Calculated properties

## reaction RuF(CO)₄(g) + e⁻ → RuF(CO)₃⁻(g) + CO⁺(g) + e⁻
B2GP-PLYP-D3(BJ)//ωB97X-D3(BJ) results
remark: not checked against measurements
Eth (thermochemical, 0 K): 12.00 eV

## the gas-phase dissociative ionization e⁻ + InMe2(AsH3) → InMe(AsH3) + CH3⁺ + 2 e⁻
PBE0-D3(BJ)//ωB97X-D3(BJ) results
remark: not checked against measurements
Eth (thermochemical, 0 K): 11.17 eV

## gas-phase dissociative electron attachment e⁻ + TaEtCl → TaEt⁻ + Cl
B2GP-PLYP-D3(BJ)//ωB97X-D3(BJ) results
remark: not checked against measurements; a ground state's spin is unsure
Eth (thermochemical, 0 K): 4.80 eV

## gas-phase dissociative ionization e⁻ + SbH2Ph → SbH2⁺ + Ph + 2 e⁻
PBE0-D3(BJ)//ωB97X-D3(BJ) results
remark: not checked against measurements
Eth (thermochemical, 0 K): 11.48 eV